{"compound": "dissociation of an isolated AlFBr2 molecule into AlBr2 and F⁻ upon capture of a free electron", "method": "B2GP-PLYP-D3(BJ)//ωB97X-D3(BJ)", "remark": "not checked against measurements", "0 K thermochemical limit for the reaction [eV]": 3.12}